DFT results

According to LDA, sodium replacing potassium in K₂P₂O₅F₂ (C2/c, #15) (1-in-8 replacement) (remark: doubtful: it includes the strain energy of another functional's geometry) has a substitution energy of 0.38 eV.

According to r2SCAN, chlorine replacing sulfur (next to 2 Mo and 1 W) in a sheet of WMoS₂Se₂ (1-in-12 replacement) has a calculated widest band gap in the vicinity of the Fermi level of 1.436 eV and a calculated HOMO-LUMO gap of 0.000 eV.

According to LDA, the ScHf₂Zn₉(1 0 0) surface (C2/m, #12) (12.5-Å-thick slab) has a DOS near EF (about ±0.2 eV) of 0.665 states/eV per atom.

At the PBEsol+DMFT level, the NaPdO₆I(11-20) surface (P312, #149) (5.1-Å-thick slab) shows a maximum long-time d-shell magnetic moment in the paramagnetic phase of 0.028 μ_B and a largest instantaneous d-electron local moment of 1.033 μ_B.

At the r2SCAN+D3(BJ) level, MgHfAs2 (R-3m) shows a DOS near EF (about ±0.2 eV) of 0.147 states/eV per atom.

According to r2SCAN, the (100) surface of Pd5Zn2Al (I4/mmm) (10.0 Å film) has a surface energy σ of 1.54 J m-2.

At the PBEsol level, the (11-20) surface of AgInSe2 (R3m) (8.6 Å film) shows a calculated smallest direct gap of 0.684 eV. Experimentally, bulk AgInSe2 (chalcopyrite, I-42d) has a band gap of 1.24 eV (direct).

At the PBEsol level, the V₃SiC(0 0 1) surface (Pnma, #62) (11.1-Å-thick slab) shows a DOS near EF (about ±0.2 eV) of 0.818 states/eV per atom.

According to r2SCAN, the Hf₂AgCu(1 1 0) surface (P4mm, #99) (14.1-Å-thick slab) has an electron work function of 4.32 eV.

At the PBEsol level, a neutral magnesium vacancy in SrMg₃Ag₂ (P6/mmm, #191) (36-atom host supercell) shows a DOS near EF (about ±0.4 eV) of 0.516 states/eV per atom.

At the MS-PBEl level, the (100) surface of IrCuB (Fdd2) (8.6 Å film) shows an electron work function of 4.94 eV.

At the LDA level, the (1 0 0) face of schreibersite (Fe₂NiP) (8.9-Å-thick slab) shows a DOS near EF (about ±0.2 eV) of 0.945 states/eV per atom, a spin polarization near the Fermi level of -40.00 % and a largest on-site spin moment of 2.894 μ_B.

At the WC level, the (100) surface of RbLiCl2 (P4/nmm) (9.4 Å film) shows a calculated VBM–CBM gap of 4.69 eV.

According to PET-MAD-S 1.6 (machine-learned potential), calcium replacing magnesium (next to 4 Mg and 12 Ni) in Mg₃YNi₈ (R3m, #160) (1-in-12 replacement) has a substitution energy of 0.12 eV.

At the r2SCAN level, the Ti₂Ru₃Ni₂Al₃(1 1 0) surface (P4mm, #99) (6.4-Å-thick slab) shows a mean nearest-neighbour distance of 2.510 angstrom, a film thickness measured between the outermost atomic centers of 4.399 angstrom and a closest atom–atom distance of 2.394 angstrom.

According to WC, the neutral calcium self-interstitial in Ca₆VO₈ (I4/mmm, #139) (30-atom host supercell) has a spin polarization near the Fermi level of 99.79 %, a net spin magnetic moment per cell of 4 μ_B and a largest on-site spin moment of 1.915 μ_B.